Calculated properties

Compound, Space group, System, Method, Remark, Reciprocal of the direction-averaged inverse hole effective mass [m₀]
LaScAg2Cd2P4, P3m1, 1 + 1 superlattice, DFT-HSE06, -, 0.214
orthorhombic Al2NbVO8, Pmma, 2 + 2 superlattice, DFT-r2SCAN, -, 1.595
wurtzite AlN, P63mc, -, DFT-r2SCAN, doubtful: two programs disagree under PBEsol, 0.705
monoclinic La2SeSF2, P21/m, 2 + 2 superlattice, HLE17, -, 1.572
monoclinic BaCaSeTe, P21/m, -, DFT-r2SCAN, -, 0.453
monoclinic CsKCAs2, C2/m, 4 + 4 superlattice, DFT-r2SCAN, doubtful, 1.192
tetragonal RbBrF, I4/mmm, -, DFT-PBEsol, -, 2.213
La2AgAuO4, P-1, 1 + 1 superlattice, DFT-PBEsol, doubtful, 0.751